Computed values

r²SCAN+rVV10 run on hydroxylated (101) face of α-cristobalite (SiO2) bearing 4.9 Q³ silanols per nm², etch step (*O)3Si(CF3) + HF(g) → (*O)3SiF + CHF3(g) (HF replacing CF3), 1.63 nm² cell (remark: charges from the smooth valence density) finished: Bader charge of the reacting Si atom at the transition state = 3.18 e, Bader charge of the reacting C atom at the transition state = 1.32 e, Bader charge of the reacting F atom at the transition state = -0.81 e, Bader charge of the reacting H atom at the transition state = 0.69 e